Computed values

LuMoN3 (space group Ama2); rev-vdW-DF2; harmonic mean of the directional hole effective masses: 0.752 m0
hexagonal intermetallic LaNi<sub>2</sub>Ga (space group P6<sub>3</sub>/mmc, hexagonal); GGA-PBEsol; elastic stiffness constant C<sub>33</sub>: 128.2 GPa; elastic stiffness constant C<sub>44</sub>: 24.97 GPa; Poisson's ratio ν<sub>H</sub> in the Hill approximation: 0.319; polycrystalline longitudinal sound velocity: 4.329 km s⁻¹; polycrystalline transverse sound velocity: 2.231 km s⁻¹; Debye temperature Θ<sub>D</sub> from the average sound velocity: 285.4 K
rhombohedral ordered Ge<sub>0.4</sub>Si<sub>0.6</sub> (space group R3m, rhombohedral); GGA-PBEsol; E<sub>f</sub>: 0.01 eV/atom
CsLaSe2 (space group P-3m1), on the lattice of CsYSe2; HSE; calculated band gap: 2.72 eV
tetragonal intermetallic AuInPd<sub>2</sub> (space group P4mm, tetragonal); HISS+SOC (remark: doubtful); Fermi-surface average of v<sub>F</sub>: 9.902 10⁵ m/s
Sn2TiS2Se4 (space group P-3m1), +3% biaxial strain in the (0001) plane; r²SCAN+D3(BJ); lattice strain perpendicular to the (0001) planes: -2.202 %
Ca3ZnO4 (space group Pm); BLYP; cell volume per atom: 16.2 Å3/atom
monoclinic Nb<sub>3</sub>Ta<sub>3</sub>As<sub>3</sub>Sb<sub>2</sub>P (space group C2, monoclinic), under biaxial strain of -2.25% in the (001) plane; r²SCAN; cell volume per atom: 17.8 Å3/atom